First-principles data

tetragonal V₂CuSb₃ (P4̄m2); r2SCAN; mean Bader charge (V) 0.93 e; mean Bader charge (Cu) -0.23 e; mean Bader charge (Sb) -0.54 e
monoclinic Cm₆IrCl₁₁ (C2/m); r²SCAN+rVV10; energy of formation -2.2 eV/atom
triclinic C₁₃H₁₈ClNO₂ (P1̄); r²SCAN+rVV10; volume 9 Å³/atom
monoclinic CoTeSe₂ (C2/m); r2SCAN; reflectance (450 nm) 48 %; reflectance (550 nm) 54 %; reflectance (633 nm) 50 %; reflectance (650 nm) 49 %
monoclinic K₃Mg₂PaO₆ (C2/m); HSE06; calculated least direct gap 5.38 eV; calculated band gap with spin-orbit coupling 5.07 eV; calculated least direct gap with spin-orbit coupling 5.19 eV
orthorhombic Cu₂Si (Cmcm); r2SCAN; resistivity times mean free path along worst axis 25.7 ×10⁻¹⁶ Ω m²
trigonal PdPt₂Sn₆ (P3̄m1); r2SCAN; plasma frequency 5.65 eV; rms Fermi velocity 9.87 ×10⁵ m/s; resistivity times mean free path 15.8 ×10⁻¹⁶ Ω m²; lowest plasma frequency 5.23 eV; highest plasma frequency 5.84 eV; resistivity times mean free path along best axis 14.5 ×10⁻¹⁶ Ω m²
ZrTi2Nb (P4/mmm); r2SCAN; plasma frequency 3.59 eV; rms Fermi velocity 3.12 ×10⁵ m/s; resistivity times mean free path 13.1 ×10⁻¹⁶ Ω m²; lowest plasma frequency 3.18 eV; highest plasma frequency 3.78 eV; resistivity times mean free path along best axis 11.5 ×10⁻¹⁶ Ω m²
orthorhombic HSO₃F (P2₁2₁2₁); r²SCAN+rVV10; electrons per atom (filled shells, H 1s) 0.4; band centre from the valence band top (filled shells, H 1s) -8.17 eV; electrons per atom (filled shells, S 3p) 1.3; band centre from the valence band top (filled shells, S 3p) -5.96 eV; electrons per atom (filled shells, O 2p) 4.8; band centre from the valence band top (filled shells, O 2p) -2.47 eV
tetragonal NH₄AlF₄ (P4₂/mbc); r²SCAN+rVV10; electrons per atom (filled shells, F 2p) 5.7; band centre from the valence band top (filled shells, F 2p) -1.73 eV
monoclinic Fe₂Pd₄Au₃ (C2/m); r2SCAN; elastic constant (C11) 247 GPa; elastic constant (C12) 139 GPa; elastic constant (C13) 144 GPa; elastic constant (C22) 223 GPa; elastic constant (C23) 142 GPa; elastic constant (C33) 203 GPa
orthorhombic Mg₂CuIn (Amm2); r2SCAN; nearest neighbours (Cu–In) 2.67 Å; nearest neighbours (Mg–Cu) 2.73 Å
tetragonal Ti₂WPd (P4/mmm); r2SCAN; absorption of a small sphere in water (400 to 700 nm) 12 μm²/μm³; absorption of a small sphere in water (700 to 1350 nm) 3.7 μm²/μm³
monoclinic C₂₀H₁₂CuN₂O₄ (C2/c); r²SCAN+rVV10; effective density of valence states at 300 K 9.1e+20 per cm³; distance to the next valence band of its spin 0.00 eV; distance to the valence top of the other spin 0.55 eV
Ni2GeTe (Pmmn); r2SCAN; wavelength (dip in reflectance) 450 nm; reflectance (dip in reflectance) 37 %
monoclinic BaTiO₃ (P2₁/m); r2SCAN; mean Bader basin volume (Ba) 26.9 Å³; mean Bader basin volume (Ti) 7.8 Å³; mean Bader basin volume (O) 17.8 Å³
orthorhombic AsF₃ (Pna2₁); r²SCAN+rVV10; gap slope with pressure -97.0 meV/GPa; calculated gap slope with log volume 1.49 eV; calculated least direct gap slope with log volume 1.17 eV; hydrostatic bulk modulus 15.4 GPa
K2RhF6 (P-3m1); r2SCAN; nearest neighbours (Rh–F) 1.92 Å; nearest neighbours (K–F) 2.81 Å
orthorhombic MgCoGa (Imma); r2SCAN; mean Bader charge (Mg) 1.58 e; mean Bader charge (Co) -0.85 e; mean Bader charge (Ga) -0.73 e
Tl2SeBr2Cl4 (I4/mmm); r²SCAN+rVV10; electrons per atom (filled shells, Tl 6s) 2.0; band centre from the valence band top (filled shells, Tl 6s) -3.13 eV; electrons per atom (filled shells, Tl 6p) 0.7; electrons per atom (filled shells, Se 4p) 3.1; electrons per atom (filled shells, Br 4p) 5.2; band centre from the valence band top (filled shells, Br 4p) -1.49 eV
monoclinic ScGa₂Al₆ (C2/m); r2SCAN; colour CIELAB (L*) 90; colour CIELAB (a*) 0.00; colour CIELAB (b*) -1; colour CIELAB (C*) 1
Li2Cr2PaO7 (Cm); r²SCAN+U; mean Bader charge (Li) 0.90 e; mean Bader charge (Cr) 1.96 e; mean Bader charge (Pa) 2.96 e; mean Bader charge (O) -1.24 e
HfZrTiAl (I-4m2); r2SCAN; states at the Fermi level per eV per atom of its element (Hf 5d) 1.11; states at the Fermi level per eV per atom of its element (Zr 4d) 0.85; states at the Fermi level per eV per atom of its element (Ti 3d) 1.70; states at the Fermi level per eV per atom of its element (Al 3p) 0.43
orthorhombic Y₃Ru₂Al₉ (Immm); r2SCAN; colour CIELAB (L*) 78; colour CIELAB (a*) -2; colour CIELAB (b*) 4; colour CIELAB (C*) 5
monoclinic Rb₂TlInO₄ (P2/m); r2SCAN; distance to the next valence band 0.00 eV
SrMo6Te6 (P-6); r²SCAN+rVV10; interband ε2 (0.5 eV) 0.08; interband ε2 (0.75 eV) 0.23; interband ε2 (1 eV) 1.7; interband ε2 (1.25 eV) 5.9; interband ε2 (1.5 eV) 7.7; interband ε2 (2 eV) 11
monoclinic ScCr₂Te₄ (C2/m); r²SCAN+rVV10; elastic constant (C44) 27.9 GPa; elastic constant (C55) 27.9 GPa; elastic constant (C66) 34.8 GPa; elastic constant (C15) -4.9 GPa; elastic constant (C25) 0.9 GPa; elastic constant (C35) 6.5 GPa
MgPd12Al3 (P4/mmm); r2SCAN; electrons per atom (filled shells, Pd 4d) 9.3; band centre from the Fermi level (filled shells, Pd 4d) -2.76 eV; electrons per atom (filled shells, Al 3p) 1.9; band centre from the Fermi level (filled shells, Al 3p) -3.89 eV
monoclinic Tl₃Pm₂YSe₆ (C2/m); r²SCAN+rVV10; field gradient Vzz (Y) 0.47 ×10²¹ V/m²; field gradient's asymmetry (Y) 0.66
BaMg2AgGa (I4mm); r2SCAN; unscreened plasma energy of free electrons 3.68 eV; least unscreened plasma energy over polarisations 3.31 eV; lowest plasmon 9.62 eV; plasmonic quality −ε1/ε2 at 633 nm 0.41; sunlight absorbed by an opaque piece 36 %; daylight through a 10 nm film 25 %
monoclinic Tl₃PrPm₂Te₆ (C2/m); r²SCAN+rVV10 shifted to the HSE06 gap; refractive index at long wavelengths 3.00; electronic permittivity 8.98; refractive index at 589 nm 3.54; birefringence at long wavelengths 0.018; birefringence at 589 nm 0.013; onset of direct absorption at 1 per μm 2.21 eV
eveite (Mn₂(AsO₄)(OH)); r²SCAN+U; quadrupole coupling size (As) 12.4 MHz; highest NQR line (As) 7.00 MHz